Simulation summary

Task: estimate the r²SCAN result for the Ba-Rh-Pd-Pt compound Ba8RhPd2Pt in #65.
Answer: interband ε2 (3 eV) 6.8 and interband ε2 (5 eV) 2.7

Q: What does r²SCAN give for the Ta-Mo-Ir compound Ta2MoIr in #123?
A: The interband ε2 (3 eV) is 21 and the interband ε2 (5 eV) is 13.

Q: What does r²SCAN give for the Sc-Pd compound ScPd3 in #194?
A: The interband ε2 (3 eV) is 21 and the interband ε2 (5 eV) is 7.8.

Q: What does r²SCAN give for SmCuAl in P-62m?
A: The interband ε2 (3 eV) is 13 and the interband ε2 (5 eV) is 7.9.

Q: What does r²SCAN give for AuInGa in F-43m?
A: The interband ε2 (3 eV) is 8.0 and the interband ε2 (5 eV) is 4.1.

Q: What does r²SCAN give for Hf2Ni2Cu in P4/mbm?
A: The interband ε2 (0.5 eV) is 82, the interband ε2 (0.75 eV) is 59, the interband ε2 (1 eV) is 28, the interband ε2 (1.25 eV) is 21, the interband ε2 (1.5 eV) is 17 and the interband ε2 (2 eV) is 22.

Q: What does r²SCAN give for the Ba-Ni-Al compound BaNi2Al5 in #71?
A: The interband ε2 (0.5 eV) is 40, the interband ε2 (0.75 eV) is 44, the interband ε2 (1 eV) is 31, the interband ε2 (1.25 eV) is 24, the interband ε2 (1.5 eV) is 21 and the interband ε2 (2 eV) is 14.

Task: estimate the r²SCAN result for Fe2IrGa in F-43m.
Answer: interband ε2 (3 eV) 20 and interband ε2 (5 eV) 9.0

Q: What does r²SCAN give for LaCrAs2 (lanthanum chromium arsenide) in #166?
A: The interband ε2 (0.5 eV) is 0.77, the interband ε2 (0.75 eV) is 8.6, the interband ε2 (1 eV) is 20, the interband ε2 (1.25 eV) is 19, the interband ε2 (1.5 eV) is 20 and the interband ε2 (2 eV) is 17.

Q: What does r²SCAN give for the Hf-Nb-Mo compound HfNbMo in #107?
A: The interband ε2 (3 eV) is 21 and the interband ε2 (5 eV) is 16.

Q: What does r²SCAN give for MgPt7Si2 (magnesium platinum silicide) in #139?
A: The interband ε2 (0.5 eV) is 89, the interband ε2 (0.75 eV) is 44, the interband ε2 (1 eV) is 42, the interband ε2 (1.25 eV) is 46, the interband ε2 (1.5 eV) is 34 and the interband ε2 (2 eV) is 24.

Task: estimate the r2SCAN+rVV10 result for HgPo in Fm-3m.
Answer: interband ε2 (3 eV) 8.5 and interband ε2 (5 eV) 3.0